* BiGaO3 (R3c): PBE volume 13 Å³/atom